DFT results

At the PBEsol level, C4H7BrClNS2 in Cc shows a ΔHf of -0.16 eV per atom.
According to r²SCAN+rVV10, Hf₄Se₅S₃ in Pm has a ΔHf of -1.67 eV per atom.